Computed values

- bare C54-phase TiSi2(001), reaction [C4H9S]* + MoCl5 → Cl* + [C4H9S]MoCl4 at a full inhibitor layer of butanethiol (bound by BuSH → C4H9S* + H*; 5.1 per nm²), less one molecule per cell,, at a gas pressure of 10 Pa, in a 1.57 nm² simulation cell: transition-state theory on optB88-vdW//r2SCAN+rVV10 (remark: not checked against measurements; no saddle was found; the products lie above the transition state; the slab has a lower form; with estimated vibrations) log10 of the net rate per site in s⁻¹ at 250 °C, for this reaction in the absence of competing ones -2.8, log10 of the net rate per site in s⁻¹ at 400 °C, for this reaction in the absence of competing ones 1.8, log10 of the net rate per site in s⁻¹ at 550 °C, for this reaction in the absence of competing ones 2.7
- the reaction SiCl2F* → SiCl2* + F* on Ru/Si-terminated CsCl-type RuSi(110): harmonic transition-state theory on rev-vdW-DF2 (remark: this method missed its lab check on barriers) log10(k_1/s⁻¹), forward step, T = 200 °C 0.9, log10(k_1/s⁻¹), forward step, T = 300 °C 2.9, log10(k_1/s⁻¹), forward step, T = 400 °C 4.3, log10(k_rev/s⁻¹) at 300 °C, per site at unit coverages 8.6
- otherwise H-saturated Si(001)(2×1) containing rebonded SB steps, reaction Si2H6(g) → Si2H5* + H* (dissociative adsorption) at the two atoms of the upper terrace's last dimer (bare Si and bare Si), A = 4.73 nm² per surface cell: RPBE//r2SCAN+rVV10 (remark: r2SCAN+rVV10 missed its lab check on barriers; a bare dimer is flat rather than buckled in some state) activation energy from the adsorbed state -0.08 eV, transition-state energy relative to the separated reactants 0.23 eV, reverse barrier 1.90 eV, overall reaction barrier, maximum energy rise from any state to a subsequent state 0.31 eV
- the aqueous cleavage of the Ga-N bond of [Ga(OH)3-NH2]⁻ (a cluster model of GaN in an alkali) by acid hydrolysis with H3O⁺, 3 further explicit waters, etchant at 1 mol/L, hydrolysis: PBE0-D3(BJ)/SMD//B3LYP-D4 (remark: this method missed its lab check; the change with temperature is unreliable; the metal has fewer neighbors than in many solids, so may react far more easily than its film; the metal may hold too few waters; ωB97M-V's barriers on metals are below measured ones) log10 of the pseudo-first-order Eyring rate constant per bond in s⁻¹ at 80 °C and 1 mol/L etchant 6.7, log10 of the pseudo-first-order Eyring rate constant per bond in s⁻¹ at 160 °C and 1 mol/L etchant 7.9
- InGaZnO4 in a low-density amorphous state at 5.53 g/cm³, O atom (bonded to 3 In and 1 Zn at 2.05 to 2.15 Å), pristine, quenched model 6: r2SCAN with semicore states (remark: such values missed their lab check; a learned potential made the glass) ¹⁷O C_Q -2.91 MHz
- gaseous W(iPr)F5⁻, doublet, anion of: pentafluoro(isopropyl)tungsten: ωB97X-D3(BJ) lowest Hirshfeld atomic spin density among the F atoms 0.00, maximum Hirshfeld spin population ρ_s(F) 0.07
- unsupported 2-cation-layer ZrO2 (-111) slab cleaved from the monoclinic P21/c phase, clean surface: one-shot HSE06 on r2SCAN+rVV10 orbitals and geometries (remark: not checked against measurements; the k-mesh can miss a band edge) electron affinity (EA) based on the bulk conduction band edge, averaged over the top and bottom surfaces 2.40 eV
- the reaction CHNH2* → CHNH* + H* on Al/Ir-terminated IrAl(110): harmonic transition-state theory on RPBE//rev-vdW-DF2 log10(k_1/s⁻¹), forward step, T = 200 °C 3.2, log10(k_1/s⁻¹), forward step, T = 300 °C 4.8, log10(k_1/s⁻¹), forward step, T = 400 °C 5.9, log10(k_rev/s⁻¹) at 300 °C, per site at unit coverages 4.0